{"formula": "CuHg2AlTe4 (copper mercury aluminum telluride)", "sg": "Pmn21", "case": "(110)-oriented surface, Al termination above Te", "xc": "r2SCAN+rVV10", "directionally averaged tensile surface stress [N/m]": 0.4}
{"formula": "HoMnSi (holmium manganese silicide)", "sg": "Pnma", "case": "(100)-oriented surface, Ho termination above Mn", "xc": "DFT (r2SCAN)", "directionally averaged tensile surface stress [N/m]": 0.8}
{"formula": "Ca2ScWO6 (calcium scandium tungsten oxide)", "sg": "P21/c", "case": "(10-1)-oriented surface, O termination above O and O", "xc": "r2SCAN+U", "directionally averaged tensile surface stress [N/m]": 2.5}
{"formula": "CaInAlS4 (calcium indium aluminum sulfide)", "sg": "Cmcm", "case": "(001)-oriented surface, half a layer of Ca termination above S", "xc": "DFT (r2SCAN)", "directionally averaged tensile surface stress [N/m]": 1.2}
{"formula": "SrP7 (strontium phosphide)", "sg": "P21/c", "case": "(10-2)-oriented surface, Sr termination above P", "xc": "DFT (r2SCAN)", "directionally averaged tensile surface stress [N/m]": 0.2}
{"formula": "B2 CdY", "case": "(110)-oriented surface, CdY termination above CdY", "xc": "DFT (r2SCAN)", "directionally averaged tensile surface stress [N/m]": 1.0}
{"formula": "Y4PtS2 (yttrium platinum sulfide)", "sg": "Cmcm", "case": "(011)-oriented surface, Y (out of YS) termination above S (out of YS) and Y", "xc": "DFT (r2SCAN)", "directionally averaged tensile surface stress [N/m]": 0.0}
{"formula": "La3Si3Cl2", "sg": "C2/m", "case": "(51-2)-oriented surface, Cl (out of SiCl) termination above Si (out of SiCl) and La2Si2Cl", "xc": "r2SCAN+rVV10", "directionally averaged tensile surface stress [N/m]": 0.8}